compound	space group	system	theory	remark	result
Si(100)-(2×1) with coadsorbed OH and H (one pair per dimer, all OH along one edge of the dimer row)	-	band of the Si-H stretch of SiH bonded to three Si (one mode per cell) at the reacting site before the step O-H* + HfCl4 → O-HfCl3* + HCl, computational cell 1.2 nm² in area	rev-vdW-DF2	-	mean length of the stretching bonds 1.507 Å
zincblende GeSi	F$\bar{4}$3m, cubic	Pt$_{\mathrm{Si}}$, ordered approximant, zero net defect charge	r2SCAN + T-matrix and Boltzmann transport	this method missed its lab check; may not be converged in the phonon mesh; rough, as its electronic state depends on the k-points; the real, disordered material conducts heat much less well; rough, as an atom is too loosely held to be harmonic	lattice thermal conductivity at 300 K (1e17 defects/cm³) 123 W/(m K); lattice thermal conductivity at 300 K (1e18 defects/cm³) 103 W/(m K); lattice thermal conductivity at 300 K (1e19 defects/cm³) 57.8 W/(m K); lattice thermal conductivity at 300 K (1e20 defects/cm³) 16.9 W/(m K); lattice thermal conductivity at 300 K (1e21 defects/cm³) 2.90 W/(m K)
am-Al$_2$O$_3$ with a surface OH concentration of 7.2 per nm²	-	C atom (bonded to 3 H and O) of intact adsorbed MeOH, surface coverage 0.90 nm⁻²	r2SCAN ΔSCF on r2SCAN+rVV10 geometries	one small patch, and a learned potential made the glass; the surface is metastable, as it has a lower form	core-level C 1s binding energy (from the vacuum level of the adsorbate-free surface, calibrated to one measured line) 292.54 eV
SiBr$_3$CH$_3$ on Si-terminated NbSi$_2$(10$\bar{1}$2)	-	-	detailed balance with unit sticking on rev-vdW-DF2	this method missed its lab check on binding energies	log10 of the desorption rate constant in s⁻¹ (200 °C) 12.3; log10 of the desorption rate constant in s⁻¹ (300 °C) 13.0; log10 of the desorption rate constant in s⁻¹ (400 °C) 13.5
CH$_3$C(O)NCH$_2$ on the (10$\bar{1}$5) surface of ruthenium	-	-	rev-vdW-DF2	-	zero-point energy change on adsorption 0.03 eV; net Bader charge on the adsorbate -0.61 e; work function change on adsorption (one adsorbate per 1.35 nm²) -0.46 eV; highest harmonic wavenumber of the adsorbate 3059 cm-1
SiHOC(CF$_3$)(CHC(CF$_3$)(O))(ads) → SiOC(CF$_3$)(CHC(CF$_3$)(O))(ads) + H(ads) on Ir(211)	-	-	harmonic transition-state theory on r2SCAN+rVV10//rev-vdW-DF2	the same calculation in rev-vdW-DF2 missed its lab check on barriers; the saddle has no imaginary mode on a rigid slab; the saddle is mainly another motion than the bond's breaking	log10 of the forward rate constant in s⁻¹ (200 °C) 12.4; log10 of the forward rate constant in s⁻¹ (300 °C) 12.4; log10 of the forward rate constant in s⁻¹ (400 °C) 12.4; log10 of the backward rate constant in s⁻¹ (300 °C, per site at unit coverages) 1.2
CO adsorbed on hydroxylated wurtzite ZnO(10-10), with 3.0 terminal OH, 3.0 bridging OH and 3.0 H2O per nm²	-	coverage 0.75 per nm², intact	r2SCAN+rVV10	not checked against measurements; at best metastable, as a reacted form is lower in r2SCAN+rVV10	adsorption energy (negative if bound) -0.23 eV
a-InGaZnO$_4$ (low density, 4.75 g/cc)	-	Zn atom (bonded to 4 O at 1.93 to 2.10 Å), defect-free, melt-quenched sample 4	r2SCAN	such values missed their lab check; a learned potential made the glass; the sign means little, as η is near 1	quadrupole coupling C_Q of ⁶⁷Zn 25.6 MHz; field-gradient asymmetry η 0.94
gas-phase dissociative ionization e⁻ + In(OiPr)2 → In(OiPr) + OiPr⁺ (rearranged) + 2 e⁻	-	-	r2SCAN-D4//ωB97X-D3(BJ)	not checked against measurements	thermochemical threshold energy at 0 K 7.04 eV
methylated amorphous SiO$_2$ with 2.8 Si-CH$_3$/nm² and 1.4 OH/nm² (model of SiOCH)	-	reaction O-[C3H9Si]* + RuCp2 → O-Ru(C5H5)* + [C3H9Si]C5H5 (RuCp2 = bis(cyclopentadienyl)ruthenium) at a full inhibitor layer of (dimethylamino)trimethylsilane (bound by SiMe3(NMe2) + H* → SiC3H9* + C2H7N; 0.7 per nm²), surface cell area 1.45 nm², p = 10 Pa	transition-state theory on HSE06-D3(BJ)//r2SCAN+rVV10	not checked against measurements; a higher saddle may lie on the way; from a constrained structure, not a true saddle; one patch of a glass that a learned potential made; the slab may have a lower form; with estimated vibrations	log10 of the rate constant of the reaction from the adsorbed state in s⁻¹ (250 °C) -24.4
amorphous Ga-Zn mixed oxide with a molar Ga-to-Zn ratio of 1:1	-	O atom (of a hydroxyl; neighbours Ga at 1.93 Å (which has 5 O), Zn at 2.05 Å (5 O); H at 0.988 Å; 0.99 Å from the defect) at interstitial H (charge -1; as a hydroxyl; nearest metals Ga at 2.4 Å, Ga at 2.5 Å, Zn at 2.5 Å, Ga at 2.7 Å and Ga at 2.9 Å)	r2SCAN	not checked against measurements; a learned potential made the glass; metals trap two of the electrons, and in HSE06 such forms are almost never as stable as charge +1; includes a lasting rearrangement of the glass; without the cell's charged background, about 0.2 eV higher per unit of positive charge; with the core hole its sign may differ	initial-state O 1s binding-energy shift (relative to its element's mean in the defect-free film) 0.48 eV; initial-state O 1s binding-energy shift (relative to the same atom without the defect) 0.88 eV
clean AlN(10$\bar{1}$0)	-	C atom (in C3H9Si; bonded to 3 H and Si; one of 2 alike) of the adsorbed product of the step SiMe3(NMe2) → SiMe3* + NMe2*, surface coverage 1.08 nm⁻²	HSE06 ΔSCF on r2SCAN+rVV10 geometries	its lab check passed, but had no case like this; the product may have lower forms	core-level C 1s binding energy (from the vacuum level of the adsorbate-free surface, calibrated to one measured line) 288.68 eV